Computed values

Al3Nb (space group No. 139), one excess Nb atom, on the Al sublattice, displacing the host Al, D0_22 type by PBEsol + dilute-defect thermodynamics (remark: not checked against measurements; may not be converged with the cell's size) → effective E_f of the defect in stoichiometric material at low T 6.18 eV